Simulation summary

Compound  Space group  Theory  Electronic DOS at the Fermi energy [per eV per atom]
monoclinic Eu2Au2Sn5  P2_1/m  r2SCAN meta-GGA  0.45
rhombohedral Ca2LaZn2Ga2  R-3m  r2SCAN meta-GGA  0.48
monoclinic Ca3Cu2In3  C2/m  r2SCAN meta-GGA  0.49
hexagonal Rh2SbTe2  P6_3/mmc  r2SCAN+rVV10  0.40
La2ZnGe2  C2/m  r2SCAN meta-GGA  0.44
rhombohedral Ba2Mg15In2  R-3m  r2SCAN meta-GGA  0.30
orthorhombic Ti3PtC  Cmcm  r2SCAN meta-GGA  0.49
hexagonal Hf2Co3Al  P6_3/mmc  r2SCAN meta-GGA  0.83
monoclinic Zr2Ru4Ga3  C2/m  r2SCAN meta-GGA  0.39
orthorhombic Sr3Mg4Ag4  Immm  r2SCAN meta-GGA  0.50
NbVCTe2  P3m1  r2SCAN+rVV10  0.24
tetragonal La2RuIr3As4  P-4m2  r2SCAN meta-GGA  0.40
Sr3Cu4As4  P-3m1  r2SCAN meta-GGA  0.42
cubic Pu3PbH  Pm-3m  r2SCAN meta-GGA  2.42
orthorhombic Sc3Hf3FeTe2  Amm2  r2SCAN meta-GGA  0.71
tetragonal Ta5VSb2  P-4m2  r2SCAN meta-GGA  0.33